According to HSE06 + spin-orbit coupling, a MgSeTe (31.25% Te)/InAs heterostructure, strained to InAs (110) (remark: this method failed a lab check: barrier for electrons) has an electron barrier from MgSe0.6875Te0.3125 into InAs of -1.366 eV.